DFT results

crystal & symmetry & case & theory & transition level above valence band (+1/-1) [eV] & transition level below conduction band (+1/-1) [eV] \\
\hline
LiTaF6 & R-3 & Li vacancy & HSE06 & 1.54 & 7.08 \\